Computed values

compound; symmetry; method; result
tetragonal EuPdH2; P4/mmm, no. 123; DFT (r2SCAN); "crystallographic density D_x 8.28 g cm⁻³; E_compound − E_competing phases 28 meV/atom; E_coh per atom 3.35 eV/atom; DOS(E_F) 0.38 per eV per atom"
monoclinic CrF2 (chromium difluoride); P21/c, no. 14; r2SCAN+rVV10; magnetic moment per atom 1.33 Bohr magnetons per atom
MnHfO2F2; I41md; r2SCAN+U; "maximum altermagnetic splitting ΔE_max 0.29 eV; average altermagnetic spin splitting 0.054 eV; energy by which the lowest altermagnetic ordering is favored over its best non-AM competitor 0.6 meV per magnetic atom"
orthorhombic RbBa2Nb3O10; Cmcm, no. 63; evGW0; theoretical bandgap energy 3.33 eV